First-principles data

We ran r2SCAN on V_Si-P_Si in 4H-silicon carbide (ground-state structure at each charge state q) (remark: not checked against measurements) and found that its charge-state -2 relaxation volume, Fermi level pinned to the valence band edge is 1.5 Å^3, its relaxation volume in charge state -2 with the Fermi level at the conduction band minimum is 0.8 Å^3, its slope of defect formation energy vs. (001) biaxial tensile strain, charge state -2, Fermi level at VBM is 42 meV/%, its strain sensitivity of the defect formation energy under [100] uniaxial tensile stress, signed minimum over orientations (q = -2, Fermi level at VBM) is -7 meV/% and its strain coefficient of the formation energy (tension positive) for uniaxial loading along [100] with free lateral relaxation, most positive over orientations, charge -2, Fermi level at E_V is 35 meV/%. We ran HSE06 on Ge_Al-Ge_Al in sapphire (aluminum oxide) (ground-state structure at each charge state q) (remark: not checked against measurements) and found that its Ω_rel at q = 0 is 12.9 Å^3, its biaxial strain coefficient of the formation energy, (001) plane, tensile strain positive, charge state q = 0 is -387 meV/% and its ∂E_form/∂ε for [100] uniaxial loading with free lateral relaxation, tensile strain positive, charge 0 is -136 meV/%. When Be on Al's site next to S on N's site in wurtzite AlN (P63mc) (in its lowest form at each charge) is calculated with r2SCAN (remark: not checked against measurements), the charge-state +1 relaxation volume, Fermi level pinned to the valence band edge is 9.5 Å^3, the relaxation volume in charge state +1 with the Fermi level at the conduction band minimum is 16.2 Å^3, the slope of defect formation energy vs. (001) biaxial tensile strain, charge state +1, Fermi level at VBM is -102 meV/%, the strain sensitivity of the defect formation energy under [100] uniaxial tensile stress, signed minimum over orientations (q = +1, Fermi level at VBM) is -47 meV/% and the strain coefficient of the formation energy (tension positive) for uniaxial loading along [100] with free lateral relaxation, most positive over orientations, charge +1, Fermi level at E_V is -15 meV/%. When B on Si's site next to interstitial K in α-quartz SiO2 (P3221) (in its lowest form at each charge) is calculated with DD-r2SCAN (remark: not checked against measurements), the charge-state +1 relaxation volume, Fermi level pinned to the valence band edge is 36.6 Å^3 and the relaxation volume in charge state +1 with the Fermi level at the conduction band minimum is 57.3 Å^3. When He_i migration in tetragonal NbAl3 (niobium trialuminide) (I4/mmm) (highest-energy transition state of (001) in-plane migration, He with 3 Al and 1 Nb neighbors) is calculated with r2SCAN (remark: rough, from a coarse k-mesh), the trace of the relaxation volume tensor is 9.2 Å^3. When V_Al-C_i in tetragonal Al3Ta (tantalum trialuminide) (I4/mmm) (Al vacancy at Wyckoff 2b, D0_22 structure) is calculated with r2SCAN, the relaxation volume V_rel calculated with a supercell of 256 lattice sites is 3.6 Å^3, the minimum interatomic distance between the defect atom and Ta is 2.03 Å, the distance from the C defect atom to the center of the vacant site is 1.83 Å and the Bader charge on the C point-defect atom is -2.69 e. We ran HSE06 on Nb_Zr-N_O in monoclinic zirconium dioxide (P21/c) (ground-state structure at each charge state q) (remark: not checked against measurements) and found that its Ω_rel at q = 0 is -2.9 Å^3, its biaxial strain coefficient of the formation energy, (001) plane, tensile strain positive, charge state q = 0 is 70 meV/% and its ∂E_form/∂ε for [100] uniaxial loading with free lateral relaxation, tensile strain positive, charge 0 is 20 meV/%. We ran r2SCAN on Al_C-Al_C in cubic C (carbon) (Fd-3m) (ground-state structure at each charge state q) and found that its charge-state +1 relaxation volume, Fermi level pinned to the valence band edge is 16.3 Å^3, its relaxation volume in charge state +1 with the Fermi level at the conduction band minimum is 17.2 Å^3, its minimum dE_f/dε over defect orientations for biaxial tensile strain in the (001) plane, q = +1, E_F at the VBM is -864 meV/%, its maximum dE_f/dε over defect orientations for biaxial tensile strain in the (001) plane, q = +1, E_F at the VBM is -799 meV/%, its strain sensitivity of the defect formation energy under [110] uniaxial tensile stress, signed minimum over orientations (q = +1, Fermi level at VBM) is -572 meV/% and its strain coefficient of the formation energy (tension positive) for uniaxial loading along [110] with free lateral relaxation, most positive over orientations, charge +1, Fermi level at E_V is -280 meV/%. We ran HSE06 on the Fe_Si defect in zinc-blende SiGe (F-43m) (ordered phase of the alloy, minimum-energy defect configuration at each q) (remark: not checked against measurements) and found that its charge-state -2 relaxation volume, Fermi level pinned to the valence band edge is 5.4 Å^3, its relaxation volume in charge state -2 with the Fermi level at the conduction band minimum is 11.0 Å^3, its minimum dE_f/dε over defect orientations for biaxial tensile strain in the (001) plane, q = -2, E_F at the VBM is -44 meV/%, its maximum dE_f/dε over defect orientations for biaxial tensile strain in the (001) plane, q = -2, E_F at the VBM is -23 meV/%, its strain sensitivity of the defect formation energy under [110] uniaxial tensile stress, signed minimum over orientations (q = -2, Fermi level at VBM) is -21 meV/% and its strain coefficient of the formation energy (tension positive) for uniaxial loading along [110] with free lateral relaxation, most positive over orientations, charge -2, Fermi level at E_V is -11 meV/%. When the Cr_Zn defect in zincite (zinc(II) oxide) (ground-state structure at each charge state q) is calculated with DD-r2SCAN (remark: not checked against measurements), the charge-state +2 relaxation volume, Fermi level pinned to the valence band edge is 5.4 Å^3, the relaxation volume in charge state +2 with the Fermi level at the conduction band minimum is 10.3 Å^3, the slope of defect formation energy vs. (001) biaxial tensile strain, charge state +2, Fermi level at VBM is -88 meV/% and the dE_f/dε (uniaxial stress ∥ [100], tensile ε > 0, q = +2, E_F = E_VBM) is -24 meV/%. When V_Al-N_i in orthorhombic Al6Re (Cmcm) (vacancy on the 8e Al site, in a hole beside the vacant site) is calculated with r2SCAN (remark: another form may be the real one), the relaxation volume V_rel calculated with a supercell of 224 lattice sites is 8.2 Å^3, the minimum interatomic distance between the defect atom and Al is 1.80 Å and the distance from the N defect atom to the center of the vacant site is 2.96 Å. We ran DD-r2SCAN on Pt_Si-In_Si in c-silicon (ground-state structure at each charge state q) and found that its Ω_rel at q = 0 is 10.1 Å^3, its minimum dE_f/dε over defect orientations for biaxial tensile strain in the (001) plane, charge state 0 is -120 meV/%, its largest (most positive or least negative) strain derivative of the formation energy among defect orientations, (001) biaxial tension, q = 0 is -59 meV/%, its minimum ∂E_form/∂ε over orientations, uniaxial tension along [110] with lateral relaxation, charge state 0 is -111 meV/% and its strain derivative of the defect formation energy for uniaxial stress along [110] (tensile strain positive), charge state 0, maximum over defect orientations is -2 meV/%. We ran HSE06 on the Zn_i defect in zinc-blende aluminum arsenide (at the global minimum of its migration energy profile) (remark: not checked against measurements) and found that its charge-state +2 relaxation volume, Fermi level pinned to the valence band edge is 12.9 Å^3 and its relaxation volume in charge state +2 with the Fermi level at the conduction band minimum is 6.1 Å^3. We ran r2SCAN on the Nb_Ga defect in zinc-blende gallium(III) arsenide (F-43m) (ground-state structure at each charge state q) and found that its charge-state +1 relaxation volume, Fermi level pinned to the valence band edge is 9.7 Å^3, its relaxation volume in charge state +1 with the Fermi level at the conduction band minimum is 27.4 Å^3, its minimum dE_f/dε over defect orientations for biaxial tensile strain in the (001) plane, q = +1, E_F at the VBM is -59 meV/%, its maximum dE_f/dε over defect orientations for biaxial tensile strain in the (001) plane, q = +1, E_F at the VBM is -32 meV/%, its strain sensitivity of the defect formation energy under [110] uniaxial tensile stress, signed minimum over orientations (q = +1, Fermi level at VBM) is -29 meV/% and its strain coefficient of the formation energy (tension positive) for uniaxial loading along [110] with free lateral relaxation, most positive over orientations, charge +1, Fermi level at E_V is -16 meV/%. We ran HSE06 on P_Si-Al_Si in sinoite (disilicon dinitride oxide) (ground-state structure at each charge state q) (remark: not checked against measurements) and found that its Ω_rel at q = 0 is 1.6 Å^3, its biaxial strain coefficient of the formation energy, (001) plane, tensile strain positive, charge state q = 0 is -34 meV/% and its ∂E_form/∂ε for [100] uniaxial loading with free lateral relaxation, tensile strain positive, charge 0 is -22 meV/%. We ran r2SCAN on S trapped at a vacancy of Au in cubic AuAl2 (purple gold) (Fm-3m) (S in 8-fold Al coordination) (remark: rough, from a coarse k-mesh) and found that its trace of the relaxation volume tensor is -1.0 Å^3. When P_i migration in tetragonal Ti2N (dititanium nitride) (P42/mnm) (kick-out ground state P_N, highest-energy saddle point along [001], nearest neighbours of P: 6 Ti, 2 N) is calculated with r2SCAN (remark: rough, from a coarse k-mesh), the trace of the relaxation volume tensor is 12.3 Å^3. When Hf on Si's site next to Hf on Si's site in beta-Si3N4 (P63/m) (in its lowest form at each charge) is calculated with HSE06 (remark: not checked against measurements), the Ω_rel at q = 0 is 23.5 Å^3, the biaxial strain coefficient of the formation energy, (001) plane, tensile strain positive, charge state q = 0 is -439 meV/%, the minimum ∂E_form/∂ε over orientations, uniaxial tension along [100] with lateral relaxation, charge state 0 is -173 meV/% and the strain derivative of the defect formation energy for uniaxial stress along [100] (tensile strain positive), charge state 0, maximum over defect orientations is -69 meV/%. When C trapped at a vacancy of Si in WSi2 (I4/mmm) (C next to 1 Si and 4 W) is calculated with r2SCAN (remark: rough, from a coarse k-mesh), the trace of the relaxation volume tensor is -3.5 Å^3. We ran r2SCAN on P on Si's site near Si on Ni's site in orthorhombic Ni2Si (dinickel silicide) (Pnma) (replacing one 4c Ni atom whose nearest neighbor is Si at 2.29 Å) (remark: another form has nearly the same energy) and found that its relaxation volume V_rel calculated with a supercell of 192 lattice sites is 4.3 Å^3, its minimum interatomic distance between the defect atom and Ni is 2.20 Å and its Bader charge on the P point-defect atom is -0.42 e. When Os on Sn's site in rutile SnO2 (P42/mnm) (in its lowest form at each charge) is calculated with r2SCAN (remark: not checked against measurements), the Ω_rel at q = 0 is -3.3 Å^3. When the Br_i defect in hexagonal VSi2 (vanadium disilicide) (P6222) (energetically most favorable site, Br dislodges Si and takes its place, 5 V and 9 Si around Br, host Si moved off regular sites) is calculated with r2SCAN (remark: rough, from a coarse k-mesh), the trace of the relaxation volume tensor is 27.8 Å^3. When off-center Cl on Lu's site in LuSi (Cmcm) is calculated with r2SCAN (remark: another form may be the real one), the relaxation volume V_rel calculated with a supercell of 192 lattice sites is 9.8 Å^3, the minimum interatomic distance between the defect atom and Lu is 2.65 Å and the off-centre displacement of the Cl defect atom from its site is 1.30 Å. When Cl trapped at a vacancy of N in hexagonal Ti2AlN (P63/mmc) (Cl in 6-fold Ti coordination) is calculated with r2SCAN (remark: rough, from a coarse k-mesh), the trace of the relaxation volume tensor is 10.1 Å^3. We ran DD-r2SCAN on H_i-P_Si in zircon (ZrSiO4) (ground-state structure at each charge state q) (remark: not checked against measurements) and found that its charge-state -2 relaxation volume, Fermi level pinned to the valence band edge is 7.8 Å^3, its relaxation volume in charge state -2 with the Fermi level at the conduction band minimum is -0.8 Å^3, its slope of defect formation energy vs. (001) biaxial tensile strain, charge state -2, Fermi level at VBM is -17 meV/%, its strain sensitivity of the defect formation energy under [100] uniaxial tensile stress, signed minimum over orientations (q = -2, Fermi level at VBM) is -22 meV/% and its strain coefficient of the formation energy (tension positive) for uniaxial loading along [100] with free lateral relaxation, most positive over orientations, charge -2, Fermi level at E_V is 5 meV/%. We ran r2SCAN on La on Sc's site next to a vacancy of Sc in cubic Sc2O3 (Ia-3) (in the lowest form on its migration path) (remark: a rival form or path lies close; not checked against measurements) and found that its charge-state -3 relaxation volume, Fermi level pinned to the valence band edge is 23.8 Å^3 and its relaxation volume in charge state -3 with the Fermi level at the conduction band minimum is 19.8 Å^3. We ran HSE06 on the Zn_i defect in c-boron nitride (at the global minimum of its migration energy profile) (remark: not checked against measurements) and found that its Ω_rel at q = 0 is 20.5 Å^3. When Si_In-C_P in cubic indium(III) phosphide (F-43m) (ground-state structure at each charge state q) is calculated with r2SCAN, the Ω_rel at q = 0 is -42.3 Å^3, the biaxial strain coefficient of the formation energy, (001) plane, tensile strain positive, charge state q = 0 is 164 meV/%, the minimum ∂E_form/∂ε over orientations, uniaxial tension along [110] with lateral relaxation, charge state 0 is 72 meV/% and the strain derivative of the defect formation energy for uniaxial stress along [110] (tensile strain positive), charge state 0, maximum over defect orientations is 91 meV/%. When S trapped at a vacancy of Mo in orthorhombic Mo2C (dimolybdenum carbide) (Pbcn) (S coordinated by 4 Mo and 2 C, host C displaced from the lattice sites) is calculated with r2SCAN (remark: rough, from a coarse k-mesh), the trace of the relaxation volume tensor is 3.6 Å^3. When V_C-B_C in cubic tantalum monocarbide (at the global minimum of its migration energy profile) is calculated with PBEsol (remark: a rival form or path lies close; not checked against measurements), the trace of the relaxation volume tensor is 0.1 Å^3. We ran HSE06 on Zn on Ga's site next to a vacancy of N in wurtzite GaN (P63mc) (in its lowest form at each charge) (remark: not checked against measurements) and found that its charge-state +2 relaxation volume, Fermi level pinned to the valence band edge is 11.1 Å^3, its relaxation volume in charge state +2 with the Fermi level at the conduction band minimum is 23.3 Å^3, its slope of defect formation energy vs. (001) biaxial tensile strain, charge state +2, Fermi level at VBM is -264 meV/%, its strain sensitivity of the defect formation energy under [100] uniaxial tensile stress, signed minimum over orientations (q = +2, Fermi level at VBM) is -101 meV/% and its strain coefficient of the formation energy (tension positive) for uniaxial loading along [100] with free lateral relaxation, most positive over orientations, charge +2, Fermi level at E_V is -84 meV/%. When N_Ge-Ga_Ge in diamond-cubic germanium (Fd-3m) (ground-state structure at each charge state q) is calculated with r2SCAN, the Ω_rel at q = 0 is -25.7 Å^3, the biaxial strain coefficient of the formation energy, (001) plane, tensile strain positive, charge state q = 0 is 150 meV/%, the minimum ∂E_form/∂ε over orientations, uniaxial tension along [110] with lateral relaxation, charge state 0 is 73 meV/% and the strain derivative of the defect formation energy for uniaxial stress along [110] (tensile strain positive), charge state 0, maximum over defect orientations is 74 meV/%.